DFT results

compound & system & theory & remark & energy of mixing from CrBr3 and CrCl3 as such sheets [meV/atom] \\
\hline
CrBr$_2$Cl & sheet & PET-OMat-S (machine-learned potential) & doubtful: the cell and its end members may not have kept one structure & 2.055 \\